[DFT-r2SCAN] lithium niobate [R3c], mode I cleavage on (10-11), LiNbO3-type structure, a corrugated cut whose sides interlock by 0.60 Å, with O outermost on both sides (remark: this cut was chosen for its relaxed work, and a flat one may break fewer bonds): density of broken bonds = 32.1 per nm²
[DFT-r2SCAN] AlTi2C [P63/mmc], mode I cleavage on (11-20), MAX-phase structure, cut between atomic planes 1.53 Å apart, with Ti, Al and C outermost on both sides: density of broken bonds = 33.1 per nm², longitudinal elastic stiffness along the plane's normal = 324 GPa
[r²SCAN+rVV10] P [Cmce], cleavage on the (001) plane, black-phosphorus-type structure, axes a < c < b, cut between atomic planes 0.76 Å apart: density of broken bonds = 5.7 per nm², longitudinal elastic stiffness along the plane's normal = 60 GPa